According to r2SCAN, tetragonal MgCoRuP2 (space group I-4m2, #119) has a unscreened plasma energy of free electrons of 3.71 eV, a lowest plasmon of 21.35 eV, a sunlight absorbed by an opaque piece of 50 %, a daylight through a 10 nm film of 28 %, a width of hyperbolic range of 0.00 eV and a mean interband ε2 from 800 to 2500 nm of 22.